Computed values

According to MEAM (force field), CoPd (C2/m, No. 12) (+1% biaxial strain in the (100) plane, other dimensions held) has a strain energy Es of 5.361 meV atom⁻¹ and an average in-plane normal stress (+ tensile, − compressive) of 6.407 GPa. At the rVV10 level, ordered W0.5Mo0.5O3 (Pm, No. 6) (+1.5% biaxial strain in the (001) plane) shows a strain energy Es of 4.663 meV atom⁻¹ and an average in-plane normal stress (+ tensile, − compressive) of 3.740 GPa. At the PET-OMat-S (machine-learned potential) level, D023 hafnium trialuminide (I4/mmm, No. 139) (+3% biaxial strain in the (110) plane, other dimensions held) shows a strain energy Es of 22.34 meV atom⁻¹ and an average in-plane normal stress (+ tensile, − compressive) of 6.535 GPa. According to r2SCAN, antifluorite K2Se (Fm-3m) (-1.5% biaxial strain in the (001) plane) has a strain energy Es of 1.877 meV atom⁻¹ and an average in-plane normal stress (+ tensile, − compressive) of -0.512 GPa. According to PBE, In2Ga4As5Sb (P3m1) (-1% uniaxial strain along [11-20]) has a strain energy Es of 0.649 meV atom⁻¹ and a uniaxial normal stress (compression negative) of -0.794 GPa. According to rev-vdW-DF2, ordered W0.5Mo0.5S0.5Te1.5 (Imm2, No. 44) (-2% biaxial strain in the (010) plane) (remark: doubtful) has a strain energy Es of 10.93 meV atom⁻¹. According to PBEsol, Pd2TeSeS2 (Pc) (+3.6% uniaxial strain along [001]) (remark: doubtful: it relaxed to a cell whose proportions differ from the given one's by over 8%) has a strain energy Es of 0.768 meV atom⁻¹ and a uniaxial normal stress (compression negative) of 0.410 GPa. According to r2SCAN, ScZnAlO4 (R3m, No. 160) (+1% biaxial strain in the (0001) plane) has a strain energy Es of 2.011 meV atom⁻¹ and an average in-plane normal stress (+ tensile, − compressive) of 3.009 GPa.